Computed values

compound, space group, case, theory, remark, result, measured
1T-PtSe₂, #164, -, PET-OMat-S (machine-learned potential), doubtful: it includes the strain energy of another functional's geometry, formation enthalpy -0.38 eV atom⁻¹, -
PbSnSe₂ (lead tin selenide), #129, "(100) surface, 8.7 Å film", PW91, -, theoretical smallest direct gap 0.903 eV, -
Zr₄CoAu intermetallic, #97, -, EAM (force field), without LO-TO splitting, highest Γ-point phonon frequency 227 cm-1, -
YNi2B2C, I4/mmm, "(100) surface, 3.5 Å film", PET-OMat-S (machine-learned potential), -, specific surface energy 1.99 J/m², -
VNbO₄ (vanadium niobium oxide), #51, -, GGA-PBE, -, electronic density of states near the Fermi level (within about 0.4 eV) 0.411 states/eV per atom; spin polarization near the Fermi level 53.39 %; maximum site-projected spin moment 1.071 Bohr magnetons, -
hexagonal close-packed Ni, -, -, GGA-PBEsol, -, electronic density of states near the Fermi level (within about 0.2 eV) 2.052 states/eV per atom; Fermi velocity averaged over the Fermi surface 2.088 10⁵ m/s; spin polarization near the Fermi level -83.29 %; maximum site-projected spin moment 0.662 Bohr magnetons, "Ni (fcc, Fm-3m): ordered moment 0.6 μB (for Ni, 0 K, neutron diffraction)"
ZrCo₆Ge₆ (zirconium cobalt germanide), #162, -, PW91, -, electronic density of states near the Fermi level (within about 0.4 eV) 0.746 states/eV per atom, -
CaGaGeH, #156, "(11-20) surface, 10.4 Å film", GGA-PBE, -, ionization energy 4.16 eV, -